Simulation summary

With HSE06 hybrid DFT, we obtain for P at the O position in tetragonal PbTiO3 [P4mm, tetragonal] (substitutional on Wyckoff letter c (multiplicity 2), titanium coordination number 2, mean neighbour distance 1.97 Å) a shortest P–O separation, defect charge +7 of 1.62 angstrom, a displacement of P from the lattice site in charge state +7 of 1.98 angstrom, a shortest P–O separation, defect charge +5 of 1.70 angstrom, a displacement of P from the lattice site in charge state +5 of 1.97 angstrom, a shortest P–Ti separation, defect charge -1 of 2.29 angstrom and a displacement of P from the lattice site in charge state -1 of 0.25 angstrom. Calculations on P on O's site in MgZnO2 [Pmc21] (an ordered alloy, on the 2a site with 2 Mg + 2 Zn neighbours at a mean 1.98 Å) with DD-RSH-CAM yield a shortest P–O separation, defect charge +1 of 1.77 angstrom, a displacement of P from the lattice site in charge state +1 of 0.54 angstrom, a shortest P–Zn separation, defect charge 0 of 2.27 angstrom, a displacement of P from the lattice site in charge state 0 of 0.09 angstrom, a shortest P–Zn separation, defect charge -1 of 2.23 angstrom and a displacement of P from the lattice site in charge state -1 of 0.02 angstrom. With r2SCAN meta-GGA, we obtain for P on O's site in ZrSiO4 [I41/amd] a shortest P–O separation, defect charge +7 of 1.50 angstrom, a displacement of P from the lattice site in charge state +7 of 1.64 angstrom, a shortest P–O separation, defect charge +5 of 1.54 angstrom, a displacement of P from the lattice site in charge state +5 of 1.53 angstrom, a shortest P–O separation, defect charge +3 of 1.66 angstrom and a displacement of P from the lattice site in charge state +3 of 1.25 angstrom.